First-principles data

Sc8Li3Mg (space group Cm) by GGA-PBEsol -> formation energy 0.09 eV/atom
OsSi<sub>4</sub>Sb<sub>4</sub> (space group P1, no. 1) by PET-OMAD-S (machine-learned potential) -> formation energy 0.06 eV/atom
MgCd<sub>2</sub>Zn<sub>3</sub>S<sub>6</sub> (space group P3m1, no. 156) by PBEsol+D3(BJ) -> formation energy -0.84 eV/atom
MgZnSe<sub>2</sub> (space group I-42d, no. 122) by PBEsol+D3 -> formation energy -0.90 eV/atom
K<sub>4</sub>CdBi<sub>2</sub> (space group R-3m, no. 166) by PBEsol+D3 -> formation energy -0.31 eV/atom
RbBiSTe (space group R3m, no. 160) by r²SCAN -> formation energy -0.81 eV/atom
Zr2Ti2Se7S (space group Cm) by HSE06+D3(BJ) -> formation energy -1.43 eV/atom
In<sub>2</sub>Ga<sub>2</sub>SbAs<sub>3</sub> (space group Cm, no. 8) by r²SCAN -> formation energy -0.35 eV/atom
La2InTe (space group Cmcm) by r2SCAN+D4 -> formation energy -1.26 eV/atom
In<sub>3</sub>P<sub>2</sub>As (space group P6<sub>3</sub>mc, no. 186) by GGA-PBEsol -> formation energy -0.19 eV/atom
MnFeNi10 (space group C2/m) by GGA-PBEsol -> formation energy -0.06 eV/atom
FrRb<sub>3</sub>TeSe (space group I2<sub>1</sub>2<sub>1</sub>2<sub>1</sub>, no. 24) by MS0 -> formation energy -1.12 eV/atom
Ni<sub>7</sub>Ge (space group Fm-3m, no. 225) by RPA@PBEsol (remark: doubtful: it includes the strain energy of another functional's geometry) -> formation energy -0.10 eV/atom
HfTh2O3I6 (space group Cm) by r2SCAN+D3(BJ) -> formation energy -2.45 eV/atom
VWN (space group Imma, no. 74) by LDA -> formation energy -0.82 eV/atom
CdCuGe2P4 (space group I-4) by PET-OMat-S (machine-learned potential) -> formation energy -0.06 eV/atom